Calculated properties

| compound | case | functional | remark | result |
|---|---|---|---|---|
| Cu₂O(100) with 5.6 bridging OH/nm² (model of native copper oxide) | reaction Mo(CO)6 → Mo(CO)5* + CO, slab cell with a surface area of 1.43 nm² | optB88-vdW//r2SCAN+rVV10 | r2SCAN+rVV10 missed its lab check on barriers | reaction barrier from the adsorbed state 1.04 eV; apparent barrier (transition state vs. separated reactants) 0.47 eV |
| TiN (100), bare | reaction Et2S → C4H9S* + H* (by C-H scission, with the H going to the surface's N; Et2S = diethyl sulfide), slab cell with a surface area of 1.16 nm² | r2SCAN+rVV10 | not checked against measurements | final-state energy with products adsorbed, relative to reactants at infinite separation 0.00 eV |
| the reaction CHNH* → HCN* + H* on Si-terminated TaSi2(10-12) | - | RPBE//rev-vdW-DF2 | not checked against measurements | ΔE_rxn (species adsorbed separately) 0.02 eV |
| amorphous SiO2 with 1.4 free OH per nm² | etch step (*O)2SiF2 + HF(g) + HF(g) → (*O)SiF3 + *OH + HF(g) (HF breaking the Si-O back bond, with a second HF as the proton's relay; once the site has reacted with 1 HF), at the Si that starts bonded to F at 1.58, F at 1.58, O at 1.59 and O at 1.60 Å, whose 1.60 Å bond breaks, 1.45 nm² cell | r2SCAN+rVV10 | this method missed its lab check on barriers; one patch of a glass that a learned potential made; one site of one small amorphous model; the surface is metastable, as it has a lower form | E(TS) − E(separated reactants) -0.36 eV; reverse barrier from the adsorbed products 0.58 eV |